DFT results

Calculations on a free-standing ZrO2 slab (parent phase: tetragonal P42/nmc, orientation: (001), cation layers: 7) (Miller indices referred to a 3.6 × 3.6 × 5.2 Å cell, clean surface) with r²SCAN+rVV10 (remark: not checked against measurements; the k-mesh can miss a band edge) yield an ionisation potential averaged over the two faces of 7.60 eV, an electron affinity χ (two-surface average) of 3.70 eV and a calculated VBM–CBM gap (counting any surface states) of 3.9 eV. With r²SCAN+rVV10, we obtain for a free-standing (001) film of 8 cation layers cut from tetragonal (P42/nmc) HfO2 (indexed on a 3.6 × 3.6 × 5.2 Å cell, in-plane lattice relaxed, with areas as cut, bare) (remark: not checked against measurements; the film left that phase as it relaxed, and what it became depends on the search; the k-mesh can miss a band edge) an ionisation potential averaged over the two faces of 8.44 eV, an electron affinity χ (two-surface average) of 3.79 eV and a calculated VBM–CBM gap (counting any surface states) of 4.7 eV.